First-principles data

AlSb, vacancy on Sb's site, +1 charge state, excluding phonon scattering by free carriers by r2SCAN + T-matrix and Boltzmann transport (remark: this method missed its lab check on dopants that give free carriers; the defect's scattering is probably a little low; rough, as it's largely extrapolated to long waves; a lower structure may have been missed; this charge state may not be the stable one) -> kL (300 K, defect conc. 1e21 cm⁻³) 4.36 W/mK
4H-SiC, beryllium at the silicon position neighboring vanadium at the silicon position, 4H polytype, charge 0, spin 1/2, on the hexagonal site of Si and the quasi-cubic site of Si, about C1 symmetry, nucleus: Si with 4 C at 1.86 to 1.90 Å, 1.86 Å from the atom with the most spin, the highest in isotropic coupling's size of 3 such by HSE06 -> Voronoi spin population of the atom 0.007 electrons, spin-up minus spin-down s occupation in the atom's PAW sphere -0.003 electrons, integrated p spin density inside the atomic PAW sphere -0.004 electrons, integrated d spin density inside the atomic PAW sphere 0.010 electrons
chlorinated monoclinic HfO2(-111), with 2.3 terminal Cl and 6.9 bridging Cl per nm², one impact of a neutral 50 eV Ar atom, incident along the normal, aimed at a point 0.1 Å from the middle of the widest gap between the top atoms, on a line that passes 0.14 Å from O 0.6 Å below the top and 1.89 Å from Hf 0.1 Å below the top, slab at 0 K, depths below the host's highest atom, negative above it by r2SCAN molecular dynamics (remark: one trajectory, not a mean) -> r(projectile–nearest atom) at t = 26.9 fs 1.64 Å, r(projectile–nearest atom) at t = 30.2 fs 1.44 Å, r(projectile–nearest atom) at t = 62.5 fs 2.23 Å, r(projectile–nearest atom) at t = 102.2 fs 2.02 Å, r(projectile–nearest atom) at t = 207.8 fs 2.46 Å, r(projectile–nearest atom) at t = 330.8 fs 2.32 Å
TaSi2 in P6_222, C40 crystal, stretched in the [0001] direction, cell otherwise free to relax by r²SCAN (remark: past the first instability in r2SCAN) -> smallest silicon–silicon separation at maximum stress between atoms that were neighbours at zero strain 2.63 Å, max. Si-Si interatomic distance at max. stress (zero-strain neighbor list) 2.93 Å, shortest Ta–Si bond length at peak stress among bonds present in the unstrained crystal 2.66 Å, length of the longest original Ta–Si bond at the stress maximum 2.95 Å